DFT results

Compound, Space group, Case, experimental value, Theory, Remark, Result
Sc2VN3, No. 164, -, -, LDA, -, lattice parameter a 3.024 Å; lattice constant c 7.421 Å; ρ 5.165 g/cm3; mean NN distance 2.123 Å; shortest interatomic distance d_min 2.072 Å
In, Im-3m, "(110) surface, 15.8 Å film", In (phase not stated): work function = 4.12 eV (polycrystal or average over low-index faces), PBE, -, work function Φ 3.90 eV
rutile MnF2, P42/mnm, "(001) surface, 8.3 Å film", -, WC, not the ground state, ionization potential (IP) 4.14 eV
TiSnS4, No. 74, -, -, r2SCAN, -, mean atomic volume 21.9 Å³ per atom
NiAsSe, No. 198, "nitrogen dopant on a selenium site, 1 in 8", -, PBE, -, substitutional energy 2.70 eV
Nb2Cd3SbP3, No. 160, -, -, LAK, -, theoretical electronic band gap 0.00 eV
InGa5As2P4, No. 1, -, -, PET-OMAD-S (machine-learned potential), -, Voigt–Reuss–Hill shear modulus 38.69 GPa; Hill-averaged Young's modulus 98.04 GPa; ω_max(Γ) of the simulation cell 366.8 cm-1; ΔH_mix relative to Ga3AsP2 (Cmc21) and In3AsP2 (Cmc21) 6.147 meV per atom; Poisson's ratio (Voigt–Reuss–Hill average) 0.267; Vickers hardness (empirical model) 5.841 GPa
ordered W0.5Mo0.5S2, No. 59, "2D sheet, 1 layer", -, r2SCAN+rVV10, doubtful: it includes the strain energy of another functional's geometry, formation energy from the elements -0.95 eV atom⁻¹
rock-salt CsCl, -, "(001) facet, 6.9 Å film", -, vdW-DF-C09, -, surface formation energy 0.23 J/m2
Ta2Nb2C3, R3m, "neutral Ta interstitial, 28-atom cell", -, r2SCAN, -, "near-Fermi-level density of states (DOS, window half-width ≈ 0.4 eV) 0.345 states/eV per atom"
rock-salt PbSe, No. 225, "(110) facet, 11.0 Å film", PbSe (Fm-3m): electron affinity = 4.2 eV, HSE06, -, electron affinity χ 4.19 eV
LaTaO4, Cmc21, "(010) surface, 7.3 Å film", -, PBEsol, -, surface formation energy 0.73 J/m2
YCN, C2/m, "(010) surface, 3.7 Å film", -, r2SCAN, -, theoretical electronic band gap 0.22 eV
PtNiGeSi, No. 6, "neutral vacancy on the germanium sublattice (8-fold site), 32-atom cell", -, PBE, -, "near-Fermi-level density of states (DOS, window half-width ≈ 0.4 eV) 0.318 states/eV per atom"
Cd3S2Se, No. 156, "neutral vacancy on the selenium sublattice, 24-atom cell", -, PBE, -, average outward displacement of the defect's nearest neighbors -0.248 Å; greatest distance moved by any host atom 0.495 Å
Ge3C, No. 115, -, -, MACE-MPA-0 (machine-learned potential), -, mean atomic volume 16.7 Å³ per atom
ordered WSe1.5Te0.5, No. 12, "2D sheet, 2 layers", -, PBE, -, harmonic mean of the directional hole effective masses 0.424 mₑ
alpha-cristobalite-like CO2, No. 92, "(001) facet, 7.1 Å film", -, BLYP, -, ionization potential (IP) 9.11 eV
ordered Si0.5Ge2.5N4, No. 82, "gallium dopant on a germanium site (site 2 of 2), 10% Ga", -, r2SCAN+rVV10, -, theoretical largest gap near EF 2.255 eV; theoretical electronic gap between occupied and empty levels 0.000 eV
Ta2NbGe6, C222, -, -, LDA, doubtful: it includes the strain energy of another functional's geometry, formation energy from the elements -0.35 eV atom⁻¹
MgSn2Ge3O6, No. 25, -, -, HSEsol, -, theoretical electronic band gap 1.33 eV
YLuCl6, No. 5, -, -, PBE+D3(BJ), -, theoretical electronic band gap 4.62 eV
SnO2, No. 154, "(0001) facet, 10.4 Å film", -, PBE+D3, -, surface formation energy 0.83 J/m2
Ag3Cu2AuIn2, Pmm2, -, -, LDA, -, "near-Fermi-level density of states (DOS, window half-width ≈ 0.4 eV) 0.287 states/eV per atom"
CuAg3In4S8, No. 6, -, -, LAK, doubtful: it includes the strain energy of another functional's geometry, ΔH_mix relative to AgInS2 (Ama2) and CuInS2 (Ama2) 12.03 meV per atom
Al6As3SbP2, Cm, -, -, HSE06, -, theoretical largest gap near EF 1.882 eV; theoretical electronic gap between occupied and empty levels 1.882 eV
GaAlN2, Cm, "(010) surface, 4.8 Å film", -, PBE, -, electron affinity χ 3.90 eV
ordered Cd0.5Zn0.5F2, No. 65, "(010) facet, 14.0 Å film", -, PBE, doubtful: it includes the strain energy of another functional's geometry, surface formation energy 0.47 J/m2
ordered PbSe0.5Te0.5, No. 26, "(010) facet, 7.5 Å film", -, PBEsol, -, ionization potential (IP) 3.90 eV
Hg4ZnS5, R3m, "(11-20) surface, 8.3 Å film", -, r2SCAN, -, surface formation energy 0.23 J/m2
MnSnO3, No. 161, "gallium dopant on a tin site, 1 in 8", -, PBEsol, -, lattice parameter a 5.317 Å; lattice constant c 14.03 Å; mean distance between the dopant and its 6 nearest neighbours 2.049 Å; change in cell volume per atom -2.050 %
vulcanite (CuTe), No. 59, "2D sheet, 1 layer", -, PBE+D3, -, "near-Fermi-level density of states (DOS, window half-width ≈ 0.2 eV) 0.345 states/eV per atom"